Calculated properties

Q: What does PBEsol give for a P atom occupying an O lattice site (site 1 of 3) in Ti$_3$HfO$_8$ (C222) (1 in 24)?
A: The total magnetic moment per cell is 1 μ_B and the maximum site-projected spin moment is 0.295 μ_B.

Task: estimate the r²SCAN result for As substituting for O (site 1 of 6) in LaGd3O6 (Pm) (1 in 18).
Answer: total magnetic moment per cell 64 μ_B and maximum site-projected spin moment 6.868 μ_B

Task: estimate the HSEsol result for a neutral vacancy on the Si sublattice (next to 1 Ge and 3 Si) in GeSi$_2$ (P$\bar{3}$m1) (24-atom cell) (remark: doubtful).
Answer: total magnetic moment per cell 0.500 μ_B and maximum site-projected spin moment 0.128 μ_B

Q: What does r²SCAN+rVV10 give for a Ti atom occupying a Sb lattice site in SbAlSe$_3$ (P3m1) (25% Ti) (remark: doubtful)?
A: The total magnetic moment per cell is 1 μ_B and the maximum site-projected spin moment is 0.890 μ_B.

Task: estimate the HSE03 result for a Cl atom occupying a Te lattice site (site 4 of 4) in Ga$_3$InTe$_4$ (P3m1) (under +2% of biaxial strain in the (0001) plane, 25% Cl) (remark: doubtful).
Answer: total magnetic moment per cell 0.250 μ_B and maximum site-projected spin moment 0.059 μ_B

Q: What does PBE+U give for Cu substituting for Zn in ZnO (P42/mnm) (25% Cu) (remark: doubtful: the cell isn't fully relaxed)?
A: The total magnetic moment per cell is 1 μ_B and the maximum site-projected spin moment is 0.546 μ_B.

Q: What does r²SCAN give for a W atom occupying a Ta lattice site (site 1 of 2) in Ta$_2$LuYO$_8$ (C2) (1 in 4)?
A: The total magnetic moment per cell is 1 μ_B and the maximum site-projected spin moment is 0.744 μ_B.

Task: estimate the PBE+D3(BJ) result for a neutral Se-on-In antisite (site 5 of 5) in Ga$_3$In$_5$Se$_5$S$_3$ (P1) (32-atom cell).
Answer: total magnetic moment per cell 1 μ_B and maximum site-projected spin moment 0.239 μ_B

Q: What does r²SCAN give for La substituting for Sr in cubic SrTiO3 (Pm-3m) (1 in 8) (remark: doubtful)?
A: The total magnetic moment per cell is 0.178 μ_B and the maximum site-projected spin moment is 0.023 μ_B.

Task: estimate the PBEsol result for Hg substituting for Al (site 1 of 4) in GaAl2Sb3 (P3m1) (6.25% Hg) (remark: doubtful: the moment doesn't fit the electron count, so bands are partly filled on this k-mesh).
Answer: total magnetic moment per cell 0.545 μ_B and maximum site-projected spin moment 0.045 μ_B

Q: What does PBEsol give for a neutral vacancy on the Si sublattice in SiGe$_2$N$_4$ (P2$_1$/m) (28-atom cell)?
A: The total magnetic moment per cell is 4 μ_B.

Task: estimate the revPBE result for an Al atom occupying a Sn lattice site in a sheet of BiSnSbTe$_4$ (1 in 4) (remark: doubtful: the moment doesn't fit the electron count, so bands are partly filled on this k-mesh).
Answer: total magnetic moment per cell 0.656 μ_B and maximum site-projected spin moment 0.180 μ_B

Q: What does PBEsol give for a neutral Hf vacancy in HfSiC2 (R3m) (28-atom cell)?
A: The total magnetic moment per cell is 2 μ_B and the maximum site-projected spin moment is 0.230 μ_B.

Task: estimate the LDA result for Sb substituting for Sn in BaSnF4 (P4/nmm) (1 in 4) (remark: doubtful).
Answer: total magnetic moment per cell 0.310 μ_B and maximum site-projected spin moment 0.034 μ_B

Task: estimate the LDA result for a neutral native P interstitial in Al$_5$GaP$_3$As$_3$ (P3m1) (48-atom cell) (remark: doubtful: the moment doesn't fit the electron count, so bands are partly filled on this k-mesh).
Answer: total magnetic moment per cell 0.873 μ_B and maximum site-projected spin moment 0.110 μ_B

Task: estimate the LDA result for a neutral vacancy on the N sublattice (site 1 of 6) in Al$_3$Ga$_2$InN$_6$ (P1) (24-atom cell) (remark: doubtful).
Answer: total magnetic moment per cell 0.204 μ_B and maximum site-projected spin moment 0.085 μ_B

Q: What does HSE06 give for a neutral Sb-on-In antisite (site 4 of 4) in In$_6$SbAs$_4$P (Cm) (36-atom cell)?
A: The total magnetic moment per cell is 0.000 μ_B and the maximum site-projected spin moment is 0.000 μ_B.

Task: estimate the LAK result for a Fe atom occupying a Sn lattice site in cubic barium metastannate (25% Fe).
Answer: total magnetic moment per cell 4 μ_B and maximum site-projected spin moment 3.657 μ_B

Task: estimate the LDA result for a neutral N-on-Si antisite in β-trisilicon tetranitride (P6$_3$/m) (28-atom cell) (remark: doubtful).
Answer: total magnetic moment per cell 0.185 μ_B and maximum site-projected spin moment 0.058 μ_B

Q: What does revPBE+D3(BJ) give for a C atom occupying a N lattice site (next to 1 Al and 3 Ga) in AlGaN$_2$ (R3m) (1 in 14) (remark: doubtful: the moment doesn't fit the electron count, so bands are partly filled on this k-mesh)?
A: The total magnetic moment per cell is 0.847 μ_B and the maximum site-projected spin moment is 0.336 μ_B.

Task: estimate the LDA result for a neutral vacancy on the N sublattice (next to 2 B) in AlGaB$_2$N$_4$ (Amm2) (32-atom cell).
Answer: total magnetic moment per cell 0.962 μ_B and maximum site-projected spin moment 0.059 μ_B

Task: estimate the r²SCAN result for a neutral vacancy on the Al sublattice (next to 1 As and 3 Bi) in GaAl$_3$As$_3$Bi (R3m) (32-atom cell) (remark: doubtful: the moment doesn't fit the electron count, so bands are partly filled on this k-mesh).
Answer: total magnetic moment per cell 1.101 μ_B and maximum site-projected spin moment 0.136 μ_B

Q: What does r²SCAN give for a neutral vacancy on the N sublattice (next to 2 Ge and 1 Si) in Ge$_5$SiN$_8$ (I$\bar{4}$) (28-atom cell)?
A: The total magnetic moment per cell is 1 μ_B and the maximum site-projected spin moment is 0.099 μ_B.

Q: What does vdW-DF2 give for a Ni atom occupying an Ag lattice site in Cd$_2$AgCCl (Pm) (1 in 6)?
A: The total magnetic moment per cell is 1 μ_B and the maximum site-projected spin moment is 0.659 μ_B.